Q: What does PBEsol give for ordered Hf2Ge0.5Si0.5(101) (P4/mcc, tetragonal) (thickness t = 10.2 Å)?
A: The specific surface energy is 2.29 J/m^2.

Q: What does HSE06 give for MgBaO2(001) (Pnma, orthorhombic) (thickness t = 12.0 Å) (remark: doubtful: it includes the strain energy of another functional's geometry)?
A: The specific surface energy is 0.85 J/m^2.

Task: estimate the LDA result for VSrO3(010) (P21/m, monoclinic) (thickness t = 5.9 Å) (remark: doubtful: it includes the strain energy of another functional's geometry).
Answer: specific surface energy 0.91 J/m^2

Q: What does r²SCAN give for the (100) surface of LaYBi (P4/nmm) (9.2 Å film)?
A: The specific surface energy is 0.95 J/m^2.

Q: What does PBEsol give for the (010) surface of Nb3B4 (Immm) (8.2 Å film)?
A: The specific surface energy is 4.03 J/m^2.

Q: What does HSE06 give for the (100) surface of ZrNb2C2 (Immm) (4.8 Å film) (remark: doubtful: it includes the strain energy of another functional's geometry)?
A: The specific surface energy is 3.37 J/m^2.

Q: What does PET-OMat-S (machine-learned potential) give for InRhHf4(110) (P4/mmm, tetragonal) (thickness t = 9.1 Å)?
A: The specific surface energy is 1.58 J/m^2.

Q: What does HSE06 give for Ir5Sc4Y(101) (P4/mmm, tetragonal) (thickness t = 9.5 Å) (remark: doubtful: it includes the strain energy of another functional's geometry)?
A: The specific surface energy is 2.42 J/m^2.

Task: estimate the PBEsol result for AuLaO3(100) (P21/m, monoclinic) (thickness t = 11.4 Å).
Answer: specific surface energy 0.62 J/m^2

Q: What does HSE06 give for the (001) surface of In2S2Se (C2/c) (6.0 Å film)?
A: The specific surface energy is 0.22 J/m^2.

Q: What does BLYP+D3(BJ) give for the (010) surface of CsLiCdO2 (P-1) (22.5 Å film) (remark: doubtful: it includes the strain energy of another functional's geometry)?
A: The specific surface energy is 0.92 J/m^2.

Task: estimate the r²SCAN+rVV10 result for the (10-10) surface of Al3As2Sb (P63mc) (3.6 Å film) (remark: doubtful: it includes the strain energy of another functional's geometry).
Answer: specific surface energy 0.64 J/m^2